First-principles data

PBE+U run on Rb₅Fe₂MnO₆ (space group I4̄2d) finished: magnetization M = 0.9 μ_B/atom
hybrid DFT (HSE06) run on CrTaTe₄ (space group Cmmm) finished: largest on-site spin moment = 3.205 μ_B